Simulation summary

LAK gives Mn2ZrTiO6 (R3) (+0.75% biaxial strain in the (0001) plane) a calculated VBM–CBM gap of 1.83 eV.